First-principles data

According to r2SCAN, Ni2VTiSi3Ge [#12] (remark: doubtful: the cell and its end members may not have kept one structure) has a mixing enthalpy with respect to I4/mmm TiVNi2Si4 and I4/mmm TiVNi2Ge4 of 16.88 meV per atom.
At the r2SCAN level, cupric hexafluorosilicate [#2] shows a unit-cell parameter a of 4.728 Å, a cell parameter along the b axis of 4.881 Å and a lattice parameter c of 5.023 Å.